When Ca5B3CN5 (cubic) is measured, the density is 2.5827 g/cm³ (X-ray density). Within r²SCAN+rVV10, Ca5B3CN5 in I4mm, No. 107 is found to have a volumetric mass density of 2.63 g/cm^3 and a cohesive energy of the solid of 5.61 eV per atom. KFePdF6 in Pmma was studied in HSE, where its computed direct band gap equals 2.97 eV and its volumetric mass density equals 3.82 g/cm^3. Within HSE, Cs4Ag2Te3 in C2/c, No. 15 is found to have a computed energy gap of 2.68 eV. Within an optimally tuned hybrid with spin-orbit coupling, Ca3AsCl3 in Pm-3m, No. 221 is found to have a computed energy gap of 3.57 eV. K2PtI4 in P4/mmm, No. 123 was studied in HSE, where its computed energy gap equals 2.26 eV. Tl3CrO3 in P63/m, No. 176 was studied in r²SCAN, where its formation energy from the elements equals -1.26 eV per atom. BaSrTiO4 in Cmcm was studied in an optimally tuned hybrid (PBE-based), where its tuned fraction of short-range exact exchange equals 24.5 % and its quadratic spread of the Wannier function used to tune the functional equals 1.24 Å². Within r²SCAN+U, Ni(ClO2)(SeO4) in P-1 is found to have a largest local moment of 1.68 μB, a μ_0M_s of 0.00 T and an energy gain of the FM state over the most stable alternative spin configuration of -5 meV per magnetic atom. Hf2Co3Si in P63/mmc (temperature: 1600) was studied in PET-MAD, where its CTE anisotropy Δα (max − min over a, b and c) between 300 K and 1600 K, from MD using a universal MLIP equals 4.4 ppm/K. Cs2KPbF6 in Fm-3m, No. 225 was studied in r²SCAN, where its largest local moment equals 0.17 μB, its μ_0M_s equals 0.00 T and its energy gain of the FM state over the most stable alternative spin configuration equals -1 meV per magnetic atom. Within r²SCAN, La3Ni8 in P-4m2, No. 115 is found to have a formation energy from the elements of -0.20 eV per atom. Within DD-r²SCANH with spin-orbit coupling, RbLu(O2)2 in I-42d, No. 122 is found to have a DD-r2SCANH minimum direct gap minus fundamental gap of 0.02 eV. Within r²SCAN+rVV10, KTi3Cl6 in C2/m (remark: the magnetic order is undecided) is found to have a magnetic moment of 0.00 μ_B/atom. TiTa2O3 in P4/mmm, No. 123 was studied in GGA-PBE, where its average volume per atom equals 12.2 Å^3/atom. Within r²SCAN, Sc2Cr4Al3C3 in C2/m, No. 12 is found to have an average volume per atom of 12.7 Å^3/atom. Within r²SCAN+U fit to orders, KCoO2 in P3121 is found to have a width of the magnon spectrum from mapping the energies of magnetic orders onto a spin model of 124 meV, a Weiss constant from a fit to ordered spin states of -1076 K, a spin-wave velocity (total-energy mapping) of 41.2 km s⁻¹ and a T_N^MF (total-energy mapping) of 977 K.